We ran DFT-r2SCAN on CaSnO3 (R-3) and found that its frequency of the most intense infrared-active mode is 440 cm⁻¹, its maximum IR mode intensity is 1092 km/mol per formula unit, its total IR intensity per unit volume is 49.75 km/mol per Å³, its fraction of the total IR intensity in the strongest line is 33 % and its maximum zone-center phonon frequency without the nonanalytic correction is 624 cm⁻¹.